Computed values

r²SCAN+rVV10 run on amorphous HfO₂ surface with an OH density of 6.7 nm⁻², 1,3-dimethylimidazol-2-ylidene adsorbed, supercell area of 1.19 nm² (remark: one patch of a glass that a learned potential made) finished: d_min(C_molecule–Hf_surface) = 2.48 Å, Bader charge of the adsorbate = 0.09 e